Q: What does r2SCAN+rVV10 shifted to the HSE06 gap give for Ba₂CaSnTe₄ (P2/m)?
A: The n∞ is 2.78, the optical dielectric constant is 7.75, the n(589 nm) is 3.21, the birefringence in the long-wavelength limit is 0.068, the optical birefringence at 589 nm is 0.149 and the direct optical absorption onset E_onset at 1 μm⁻¹ is 2.47 eV.